| Compound | Symmetry | System | Method | Remark | Result | expt. |
|---|---|---|---|---|---|---|
| Ag6CdGa | P4/mmm | on the lattice of Ag6ZnGa | HISS | - | density of electronic states g(E) within roughly 0.2 eV on either side of the Fermi level 0.269 states/eV per atom | - |
| MgSc2Fe | P4/mmm | ε_biax = -2% in the (001) plane | AM05 | doubtful | density of electronic states g(E) within roughly 0.2 eV on either side of the Fermi level 0.517 states/eV per atom; mean magnitude of the group velocity on the Fermi surface 3.562 10⁵ m/s | - |
| ReNb2S3Se3 | P3m1 | - | DFT (LDA) | - | density of electronic states g(E) within roughly 0.2 eV on either side of the Fermi level 0.894 states/eV per atom | - |
| ScPt2Zn | P4/mmm | - | DFT (r2SCAN) | - | density of electronic states g(E) within roughly 0.2 eV on either side of the Fermi level 0.260 states/eV per atom | - |
| β-MoGe2 | I4/mmm | +1.2% biaxial strain in the (100) plane | DFT-PBEsol | - | density of electronic states g(E) within roughly 0.2 eV on either side of the Fermi level 0.268 states/eV per atom; mean magnitude of the group velocity on the Fermi surface 3.971 10⁵ m/s; E_strain 4.549 meV atom⁻¹; average of the two in-plane principal stresses (tension taken as positive) 4.183 GPa | - |
| CaInVF6 | P312 | - | BLYP | - | density of electronic states g(E) within roughly 0.2 eV on either side of the Fermi level 0.916 states/eV per atom; spin polarisation in the vicinity of the Fermi level 100 %; largest single-site spin moment (m_max) 1.830 μB | - |
| Sc4P3S | Cmmm | ε_biax = -1.6% in the (100) plane | DFT (LDA) | - | density of electronic states g(E) within roughly 0.2 eV on either side of the Fermi level 0.207 states/eV per atom; E_strain 6.632 meV atom⁻¹; average of the two in-plane principal stresses (tension taken as positive) -3.965 GPa | - |
| La2Au3Al4Ge | P-4m2 | -3% uniaxial strain along [100], other dimensions held | HSE12+SOC | - | density of electronic states g(E) within roughly 0.2 eV on either side of the Fermi level 0.282 states/eV per atom | - |
| Ta2SnS4Se2 | P3m1 | - | r2SCAN+rVV10 | - | density of electronic states g(E) within roughly 0.2 eV on either side of the Fermi level 0.648 states/eV per atom | - |
| Ni3Al4 | R-3m | - | DFT (r2SCAN) | - | density of electronic states g(E) within roughly 0.2 eV on either side of the Fermi level 0.466 states/eV per atom | - |
| CdAl2C | P63/mmc | - | DFT-PBEsol | - | density of electronic states g(E) within roughly 0.2 eV on either side of the Fermi level 0.312 states/eV per atom | - |
| MnPd | P4/mmm | ε_biax = +3% in the (001) plane | DFT (LDA) | not the ground state | density of electronic states g(E) within roughly 0.2 eV on either side of the Fermi level 0.671 states/eV per atom; mean magnitude of the group velocity on the Fermi surface 4.650 10⁵ m/s; spin polarisation in the vicinity of the Fermi level -52.22 %; largest single-site spin moment (m_max) 3.661 μB; E_strain 6.623 meV atom⁻¹; average of the two in-plane principal stresses (tension taken as positive) 1.298 GPa | unstrained MnPd (CuAuI type, P4/mmm): ordered moment 4.4 μB (for Mn, 298 K, neutron diffraction) |
| Cr3Co | Pm-3n | uniaxially strained by +1.6% along [001], zero transverse strain | HSEsol | - | density of electronic states g(E) within roughly 0.2 eV on either side of the Fermi level 0.399 states/eV per atom; spin polarisation in the vicinity of the Fermi level 43.99 %; largest single-site spin moment (m_max) 1.927 μB | - |
| VMo3 | Fm-3m | pressurized to 5 GPa | DFT-PBEsol | - | density of electronic states g(E) within roughly 0.2 eV on either side of the Fermi level 0.524 states/eV per atom; mean magnitude of the group velocity on the Fermi surface 6.555 10⁵ m/s; Voigt–Reuss–Hill shear modulus 118.7 GPa; polycrystalline Young's modulus (Hill) 312.4 GPa; elastic stiffness coefficient c11 498.0 GPa; elastic stiffness coefficient c12 176.2 GPa | - |
| CGeSi3 | Imm2 | - | WC | - | density of electronic states g(E) within roughly 0.2 eV on either side of the Fermi level 0.052 states/eV per atom | - |
| WNI | - | sheet | hybrid DFT (HSE06) | - | density of electronic states g(E) within roughly 0.2 eV on either side of the Fermi level 0.241 states/eV per atom | - |
| Rb3KSr2Pb2 | Pm | - | DFT-PBEsol | - | density of electronic states g(E) within roughly 0.2 eV on either side of the Fermi level 0.618 states/eV per atom | - |
| SnCdTeSe | P4/mmm | - | DFT (r2SCAN) | - | density of electronic states g(E) within roughly 0.2 eV on either side of the Fermi level 0.157 states/eV per atom; mean magnitude of the group velocity on the Fermi surface 7.774 10⁵ m/s | - |
| CuAgPtNiAl4 | Pmmm | - | DFT (LDA) | - | density of electronic states g(E) within roughly 0.2 eV on either side of the Fermi level 0.216 states/eV per atom | - |
| SrCd4Ge3 | P4/mmm | - | DFT (r2SCAN) | - | density of electronic states g(E) within roughly 0.2 eV on either side of the Fermi level 0.201 states/eV per atom | - |
| gamma-molybdenum monocarbide | P-6m2 | +3.6% shear, axes [0001] and [11-20] | DFT (r2SCAN) | - | density of electronic states g(E) within roughly 0.2 eV on either side of the Fermi level 0.200 states/eV per atom; mean magnitude of the group velocity on the Fermi surface 5.782 10⁵ m/s; E_strain 11.06 meV atom⁻¹; shear stress τ 9.484 GPa | - |
| MgHf4N5 | I4/m | +0.75% uniaxial strain along [001] | DFT (r2SCAN) | - | density of electronic states g(E) within roughly 0.2 eV on either side of the Fermi level 0.201 states/eV per atom; E_strain 0.988 meV atom⁻¹; tension-positive uniaxial stress 3.956 GPa | - |
| TiWCu2Rh2 | Imm2 | - | hybrid DFT (HSE06) | - | density of electronic states g(E) within roughly 0.2 eV on either side of the Fermi level 0.696 states/eV per atom | - |
| MnIr3Al2 | P-3m1 | pressurized to 15 GPa | vdW-DF-C09 | - | density of electronic states g(E) within roughly 0.2 eV on either side of the Fermi level 0.331 states/eV per atom; spin polarisation in the vicinity of the Fermi level 96.06 %; largest single-site spin moment (m_max) 3.356 μB | - |